Ca<sub>2</sub>FeIrO<sub>6</sub> in #12, neutral oxygen vacancy (3-fold site), supercell size: 40 atoms, reference: pure elements by r²SCAN (remark: not the ground state; doubtful) -> formation enthalpy 3.22 eV
NbMoO5 in P4/nmm by LDA -> D(E) averaged from about 0.4 eV below to about 0.4 eV above E<sub>F</sub> 0.310 states/eV per atom
Ca6Zn5Sn in Immm, neutral Zn vacancy (site 2 of 3), 24-atom cell, from the pure elements by r2SCAN+D3(BJ)-ATM -> formation enthalpy 0.70 eV
Ga<sub>4</sub>AlN<sub>2</sub>P<sub>3</sub> in #160, (11-20) surface plane, film thickness 5.4 Å by optB88-vdW (remark: doubtful: it includes the strain energy of another functional's geometry) -> E<sub>surf</sub> 0.84 J m-2
MgTi2O4 in R3m, N substituting for O (site 4 of 4), 1 in 16 by BEEF-vdW -> D(E) averaged from about 0.4 eV below to about 0.4 eV above E<sub>F</sub> 0.460 states/eV per atom
Be<sub>4</sub>SeO<sub>7</sub> in #146 by LDA (remark: doubtful: it includes the strain energy of another functional's geometry) -> ΔH<sub>mix</sub> relative to BeO<sub>2</sub> (Pa-3) and BeSe<sub>2</sub> (Pa-3) 127.2 meV per atom
BaSr<sub>2</sub>Mg in #12, neutral interstitial carbon, supercell of 32 atoms by HSE -> D(E) averaged from about 0.4 eV below to about 0.4 eV above E<sub>F</sub> 0.955 states/eV per atom
Rb<sub>2</sub>PdH<sub>4</sub> in #136, (100) surface plane, film thickness 14.5 Å by GGA-PBEsol -> E<sub>surf</sub> 0.20 J m-2
Na<sub>6</sub>Ag<sub>6</sub>Mn<sub>6</sub>Te<sub>11</sub>S in #157 by r²SCAN (remark: not the ground state) -> maximum site-projected spin moment 4.535 Bohr magnetons
Fe2Co in I4/mmm, (110) surface, 5.9 Å film by PBEsol+DMFT -> largest long-lived d-shell local moment in the paramagnetic state 2.569 Bohr magnetons, largest instantaneous d-shell magnetic moment 2.776 Bohr magnetons
Ti<sub>2</sub>Al<sub>3</sub> in #69 by MACE-MPA-0 (machine-learned potential) -> volume per atom 16.0 A^3/atom
Sc6As3PS2 in P-1, Se substituting for S, 1 in 6 by GGA-PBEsol -> D(E) averaged from about 0.4 eV below to about 0.4 eV above E<sub>F</sub> 0.299 states/eV per atom
YbMgGe in #62, (100) surface plane, film thickness 10.8 Å by r²SCAN -> E<sub>surf</sub> 1.02 J m-2
MgLa<sub>2</sub>Al<sub>7</sub> in #115, substitutional silicon on the aluminum site (site 2 of 5), on 1 of 28 sublattice sites by HSE -> D(E) averaged from about 0.4 eV below to about 0.4 eV above E<sub>F</sub> 0.398 states/eV per atom
Sr<sub>2</sub>ZnS<sub>3</sub> in #62 by HSE -> calculated widest gap in the density of states around E<sub>F</sub> 3.383 eV, calculated E<sub>LUMO</sub> − E<sub>HOMO</sub> 3.383 eV
Ca<sub>3</sub>Cu<sub>2</sub>Zn<sub>2</sub>Sb<sub>4</sub> in #164, neutral zinc on the antimony site (4-fold site), supercell of 44 atoms by GGA-PBEsol -> D(E) averaged from about 0.4 eV below to about 0.4 eV above E<sub>F</sub> 0.178 states/eV per atom
RuNiCu in #44, (010) surface plane, film thickness 3.6 Å by LDA (remark: doubtful: it includes the strain energy of another functional's geometry) -> E<sub>surf</sub> 2.63 J m-2
Rb<sub>2</sub>PuCl<sub>6</sub> in #164, (10-10) surface plane, film thickness 12.5 Å by GGA-PBEsol -> average nearest-neighbour interatomic distance 2.752 Å, z<sub>max</sub> − z<sub>min</sub> of the slab's atomic positions 10.45 Å, minimum interatomic distance 2.540 Å
Au<sub>2</sub>Zn<sub>3</sub>Sn<sub>2</sub> in #194, substitutional gallium on the gold site (11-fold site), on 1 of 12 sublattice sites by PET-OMAD-S (machine-learned potential) -> substitution energy E<sub>sub</sub> 1.03 eV
Y<sub>6</sub>Al<sub>2</sub>O in #225, (111) surface plane, film thickness 5.5 Å by HSE -> D(E) averaged from about 0.2 eV below to about 0.2 eV above E<sub>F</sub> 0.961 states/eV per atom
MgV<sub>2</sub>O<sub>2</sub>F<sub>8</sub> in #12, freestanding sheet, 1 layer thick by HISS -> calculated lowest direct bandgap 6.468 eV
V<sub>4</sub>Pd in #69 by GGA-PBEsol -> D(E) averaged from about 0.2 eV below to about 0.2 eV above E<sub>F</sub> 1.208 states/eV per atom
In<sub>3</sub>Ga<sub>4</sub>AsSb<sub>6</sub> in #8 by r²SCAN -> calculated E<sub>LUMO</sub> − E<sub>HOMO</sub> 0.000 eV
MgZrRh in #129 by r2SCAN+SOC -> D(E) averaged from about 0.4 eV below to about 0.4 eV above E<sub>F</sub> 0.576 states/eV per atom
LiScRhSb in #216, neutral rhodium on the lithium site, supercell size: 64 atoms, reference: pure elements by r²SCAN -> formation enthalpy 1.01 eV
Be<sub>4</sub>Zn<sub>3</sub>CdS<sub>2</sub>Te<sub>6</sub> in #42 by GGA-PBEsol -> hole effective mass (harmonic mean over directions) 0.284 m₀, ΔH<sub>mix</sub> relative to Be<sub>2</sub>Cd<sub>2</sub>STe<sub>3</sub> (Pmm2) and Be<sub>2</sub>Zn<sub>2</sub>STe<sub>3</sub> (Pmm2) 5.238 meV per atom
ordered Rb₀.₅K₁.₅AuP in Pm, no. 6, neutral P vacancy defect (v_P) (site 1 of 2), supercell of 32 atoms by r²SCAN (remark: doubtful: the moment doesn't fit the electron count, so bands are partly filled on this k-mesh) -> calculated widest gap in the density of states around E<sub>F</sub> 0.874 eV, calculated E<sub>LUMO</sub> − E<sub>HOMO</sub> 0.000 eV
Ba<sub>4</sub>GeP in #70, neutral germanium vacancy, supercell of 24 atoms by GGA-PBEsol -> D(E) averaged from about 0.4 eV below to about 0.4 eV above E<sub>F</sub> 0.802 states/eV per atom
Bi<sub>3</sub>InTe<sub>6</sub> in #36, (110) surface plane, film thickness 9.6 Å by LDA -> VBM depth below vacuum 5.60 eV
AgBiTe<sub>2</sub> in #166, substitutional antimony on the tellurium site, on 1 of 14 sublattice sites by GGA-PBEsol -> substitution energy E<sub>sub</sub> 0.59 eV
PtCuZn<sub>3</sub> in #15, (001) surface plane, film thickness 6.5 Å by r²SCAN -> E<sub>surf</sub> 1.13 J m-2
Ti<sub>5</sub>MnIr<sub>6</sub> in #71, neutral iridium vacancy (13-fold site), supercell of 24 atoms by r²SCAN -> D(E) averaged from about 0.4 eV below to about 0.4 eV above E<sub>F</sub> 0.647 states/eV per atom, spin polarization near E<sub>F</sub> -19.28 %, total magnetic moment per cell 4.138 Bohr magnetons, maximum site-projected spin moment 3.363 Bohr magnetons